Computed values

* gas-phase reaction [AlH2(OtBu)]2 → 2 AlH2(OtBu): a collision-limit estimate on PBE0-D3(BJ) (remark: not checked against measurements) log10 of an upper bound on the high-pressure rate constant in s⁻¹ (200 °C) -7.9, log10 of an upper bound on the high-pressure rate constant in s⁻¹ (300 °C) -2.8, log10 of an upper bound on the high-pressure rate constant in s⁻¹ (400 °C) 0.7
* adsorbate-free Cu (111) facet, surface Cu atom (bonded to 9 Cu, and to F of the adsorbate; 0.1 Å above the adsorbate-free surface's top heavy atom; one of 2 alike) beside intact adsorbed AlF3, adsorbed at an areal density of 1.14/nm²: PBEsol ΔSCF on r2SCAN+rVV10 geometries (remark: its lab check passed, but had no case like this) core-level Cu 2p3/2 binding energy (from the Fermi level, calibrated to one measured line) 932.49 eV, core-level Cu 2p3/2 binding-energy shift (relative to the substrate's own line) -0.32 eV
* amorphous InGaZnO4, O atom (bonded to 1 Ga and 2 Zn; 2.85 Å from the defect) at an O vacancy holding one H (charge +1; as H on metal; the missing O was bonded to 2 Ga and 1 Zn; nearest metals Ga at 1.8 Å, Zn at 2.0 Å, Ga at 2.8 Å, In at 2.9 Å and In at 3.4 Å): LAK on r2SCAN geometries (remark: such values missed their lab check; a learned potential made the glass; includes a lasting rearrangement of the glass; the sign means little, as η is near 1) quadrupole coupling C_Q of ¹⁷O 2.90 MHz
* organosilicate glass (SiCOH) with one methyl group to three Si (modelled as Si30C10O55H30), reaction Si-O + HF → Si-F + H-O of one molecule with one Si-O bond, at one 1.6 Å bond picked as typical, with the attacked Si bonded to 4 O, and the leaving O to 2 Si at an angle of 164° to the bond: r2SCAN+rVV10 (remark: not checked against measurements; the glass is a bond-switching model) energy of the molecule beside the bond before it reacts (relative to the free gas and the empty glass) -0.48 eV
* Ti at the coincidence interface of Ru(0001) with Ti(0001), interfacial solute density of one atom per 1.01 nm², 16:13 surface cells in coincidence at 13.9°, titanium layer strained by 2.2% and 2.2%: GGA-PBEsol (remark: the same calculation in r2SCAN missed its lab check; an idealized interface, with no sites tried inside the Ti; the conductor would break within itself first) Rice-Wang change in the work of separation per solute atom (negative if embrittling) (solute on the Ti fracture surface) 2.13 eV
* amorphous In-Ga-Zn oxide (In:Ga:Zn = 4:1:1), O atom (bonded to 3 In and 1 Zn; 3.08 Å from the defect) at an O vacancy (charge 0; the missing O was bonded to 4 In; nearest metals In at 1.6 Å, In at 2.0 Å, In at 2.2 Å, In at 2.6 Å and Ga at 3.7 Å): LAK on r2SCAN geometries (remark: such values missed their lab check; a learned potential made the glass; it may ionize in a larger cell) quadrupole coupling C_Q of ¹⁷O 2.82 MHz
* beta-trisilicon tetranitride, Ge_{Si}-O_{i} pair, charge state -1, total spin 1/2, approximate point group C1: HSE (remark: this charge is never the stable one) net spin on all the Ge atoms 0.00 electrons, net spin on all the N atoms 0.27 electrons, net spin on all the O atoms 0.75 electrons, net spin on all the Si atoms -0.01 electrons
* baddeleyite-type hafnium dioxide, Na_{Hf}, total magnetic moment 1 μB for q = 0 and 0 μB for q = -1, metastable configuration at q = -1: DD-r2SCAN mass-weighted displacement ΔQ between the charge states (0/-1) 5.18 amu^½ Å, largest displacement of an atom between the charge states (0/-1) 0.73 Å
* ZrCl4(AsH3) → ZrCl4 + AsH3 (gas phase): B2GP-PLYP-D3(BJ)//ωB97X-D3(BJ) (remark: not checked against measurements) bond dissociation energy at 0 K 0.44 eV
* a-In–Ga–Zn–O with cation ratio In:Ga:Zn = 2:1:1, Zn atom (bonded to 4 O; 3.99 Å from the defect) at interstitial H (charge -1; as a hydroxyl; nearest metals In at 2.6 Å, Zn at 2.6 Å, In at 2.6 Å, In at 2.6 Å and Zn at 2.7 Å): r²SCAN (remark: such values missed their lab check; a learned potential made the glass; it may ionize in a larger cell; metals trap two of the electrons, and in HSE06 such forms are almost never as stable as charge +1) quadrupole coupling C_Q of ⁶⁷Zn 25.4 MHz, field-gradient asymmetry η 0.43
* α-quartz silicon dioxide, C_{Si}-O_{i} pair, charge 0, C1 symmetry, local vibrational mode: the 2nd highest of 5, in a phonon gap: r²SCAN share of the mode's kinetic energy (on the defect's C) 0.40, share of the mode's kinetic energy (on an O 1.38 Å from the defect's C, the higher in share of 2 such) 0.15, share of the mode's kinetic energy (on a nearby O) 0.13, share of the mode's kinetic energy (on an O 1.38 Å from the defect's C, the lower in share of 2 such) 0.04, share of the mode's kinetic energy (on a nearby Si) 0.02, angle of the motion from the c axis (for the defect's C) 26 degrees
* CHOH* on Mo(111): rev-vdW-DF2 net Bader charge on the adsorbate -0.80 e, work function change on adsorption (one adsorbate per 1.2 nm²) 0.03 eV, highest harmonic wavenumber of the adsorbate 3124 cm-1